Calculated properties

r²SCAN gives orthorhombic GdPdSn in Pnma a ⟨q_Bader⟩(Gd) of 1.57 e, a ⟨q_Bader⟩(Pd) of -1.16 e and a ⟨q_Bader⟩(Sn) of -0.40 e.
r²SCAN predicts that tetragonal CrNi15Al4 in P4/mmm has a magnetization M of 0.08 μB/atom.
r²SCAN predicts that rhombohedral Sc3AgZn8 in R3m has an imaginary dielectric function ε2 (interband only) at 3 eV of 10 and an imaginary dielectric function ε2 (interband only) at 5 eV of 12.
r²SCAN gives tetragonal YMo2Ga2 in I4/mmm a mean Y Bader volume of 15.4 Å³, a mean Mo Bader volume of 18.6 Å³ and a mean Ga Bader volume of 19.1 Å³.
r2SCAN+rVV10 gives CuMnIn2Te4 in I-42m a resistivity–mean free path product along the worst axis of 46.6 ×10⁻¹⁶ Ω m² and a degree of transport spin polarisation of -22 %.
r²SCAN gives hexagonal La2PtIn3 in P63/mmc a width of the hyperbolic region of 0.00 eV and an average imaginary part of the interband relative permittivity (800–2500 nm) of 38.
r²SCAN gives Ca2ScNi9 in R-3m a NN Ni–Ni separation of 2.37 Å, a Sc–Ni nearest-neighbor distance of 2.80 Å and a Ca–Ni nearest-neighbor distance of 2.84 Å.
r2SCAN+rVV10 predicts that LiTl3Sb2Se6 in C2/m has a 450 nm reflectance of 49 %, a 550 nm reflectance of 49 %, a 633 nm reflectance of 44 % and a 650 nm reflectance of 43 %.
r2SCAN+rVV10 shifted to the HSE06 gap predicts that rhombohedral Na4TbY3Te8 in R-3m has a zero-frequency electronic refractive index of 2.61, a high-frequency dielectric constant of 6.79, a n at 589 nm of 2.94, a zero-frequency electronic birefringence Δn(0) of 0.161, an optical birefringence at 589 nm of 0.295 and a photon energy at which the direct absorption coefficient reaches 1 μm⁻¹ of 2.83 eV.
r²SCAN gives tetragonal ordered Ca2Mg0.5Zn0.5 in P4/mmm a lightness (L*) of 86, a redness (a*) of 5, a b* value of 14 and a CIELAB chroma C* of 15.
r²SCAN predicts that orthorhombic Ti5Ge2Si2 in Cmce has a plasma energy ħω_p of 2.48 eV, a vF,rms of 2.34 ×10⁵ m/s, a λ × ρ0 of 20.3 ×10⁻¹⁶ Ω m², a plasma frequency along the direction where it is lowest of 2.23 eV, an ωp,max of 2.64 eV and a ρ × λ (best axis) of 18.2 ×10⁻¹⁶ Ω m².
r²SCAN gives LaNiPO in P4/nmm a heat of formation of -2.13 eV per atom.
r2SCAN+rVV10 predicts that triclinic C19H14Cl2O2 in P-1 has an electron effective mass m* of 14.00 m_e.
r2SCAN+rVV10 shifted to the HSE06 gap predicts that orthorhombic CsNa2BSe3 in Pmmn has a zero-frequency electronic refractive index of 2.00, a high-frequency dielectric constant of 4.02, a n at 589 nm of 2.10, a zero-frequency electronic birefringence Δn(0) of 0.243, an optical birefringence at 589 nm of 0.298 and an Abbe number (νd) of 14.
r²SCAN gives ScPtGe in P63mc an electric field gradient Vzz at Sc of 0.97 ×10²¹ V/m², an EFG asymmetry parameter η at the Sc site of 0.00, a modulus of the scandium nuclear quadrupole coupling e²Qq/h of 5.18 MHz, a highest nuclear quadrupole resonance frequency of scandium of 1.11 MHz, an electric field gradient Vzz at Ge of 9.10 ×10²¹ V/m² and an EFG asymmetry parameter η at the Ge site of 0.00.
r2SCAN+rVV10 predicts that monoclinic K2MnHf2Se6 in C2/m has a me* along a of 0.57 m_e, an electron mass parallel to the b-axis of 0.74 m_e and a conduction-band effective mass normal to the (001) plane of 2.5 m_e.